DFT results

rhombohedral GaHfOSe2 (space group R3m) was studied in r²SCAN, where its shear modulus of elasticity equals 19 GPa and its modulus of elasticity equals 46 GPa.

monoclinic Li3As4O12 (space group C2/m) was studied in r²SCAN+rVV10, where its shear modulus of elasticity equals 52 GPa and its modulus of elasticity equals 132 GPa.

Within r²SCAN+U, Mn3Si2O(PO4)6 (space group R-3) is found to have a shear modulus of elasticity of 61 GPa and a modulus of elasticity of 141 GPa.

Within r²SCAN, triclinic Li18ScHf3Zr5N17 (space group P1) is found to have a shear modulus of elasticity of 113 GPa and a modulus of elasticity of 264 GPa.

orthorhombic LiAlC (space group Pnma) was studied in r²SCAN+rVV10, where its shear modulus of elasticity equals 131 GPa and its modulus of elasticity equals 291 GPa.

cubic NbO (niobium(II) oxide) (space group Pm-3m) was studied in r²SCAN, where its shear modulus of elasticity equals 158 GPa and its modulus of elasticity equals 394 GPa.

Within r²SCAN, trigonal Ca6Y2O9 (space group P-31m) is found to have a shear modulus of elasticity of 70 GPa and a modulus of elasticity of 173 GPa.

Within r²SCAN+rVV10, LiCu4Mg9BeAl5Te20 (space group I-4) is found to have a shear modulus of elasticity of 18 GPa and a modulus of elasticity of 48 GPa.